Computed values

With MACE-MPA-0 (machine-learned potential), we obtain for intermetallic Y<sub>3</sub>IrNi<sub>2</sub> (P4/mmm) a shear modulus (Hill average) of 32.51 GPa, a Young's modulus (Hill average) of 87.25 GPa, an elastic constant C11 of 140.4 GPa, an elastic constant C12 of 71.97 GPa, an elastic constant C13 of 63.68 GPa and an elastic constant C33 of 148.9 GPa.
Calculations on Ti<sub>3</sub>RuCN<sub>3</sub> (Pmm2) with LAK (remark: doubtful: it includes the strain energy of another functional's geometry) yield a formation energy of -1.17 eV/atom.